Cd3Y2O6 (R3m, rhombohedral), lattice fixed to that of Mg3Y2O6
functional: rMS-RPBEl
computed band gap: 1.06 eV

W2Pd3Pt3 (C222, orthorhombic)
functional: PET-OMat-S (machine-learned potential)
average volume per atom: 15.3 A^3/atom